DFT results

According to PBEsol, LiBi (space group P4/mmm, #123) has a logarithmic average phonon frequency ω_log with spin-orbit coupling of 7.7 meV, a λL (clean limit, with SOC) of 36 nm, an intrinsic coherence length ξ0 (SOC included) of 694 nm, a spread of SC gap Δ(k) over the FS (w/ SOC) of 28 % and a λ × mean-squared phonon energy with spin-orbit interaction of 91 meV².